DFT results

HSE predicts that L12 PtCu3 has a D(E) averaged from about 0.2 eV below to about 0.2 eV above EF of 0.249 states/eV per atom and an average band velocity magnitude at EF of 9.278 10⁵ m/s.
DFT-LDA predicts that orthorhombic AuAgIn3Sn [Pmm2] (pressurized to 4.5 GPa) has a D(E) averaged from about 0.2 eV below to about 0.2 eV above EF of 0.357 states/eV per atom.
HSE gives monoclinic MoZr2Se3Te3 [Cm] (remark: not the ground state) a D(E) averaged from about 0.2 eV below to about 0.2 eV above EF of 0.255 states/eV per atom, a spin polarization around the Fermi energy of 47.76 % and a largest atomic spin magnetic moment of 2.080 Bohr magnetons.
rev-vdW-DF2 gives HfPt5 [Cmmm] a D(E) averaged from about 0.2 eV below to about 0.2 eV above EF of 0.740 states/eV per atom.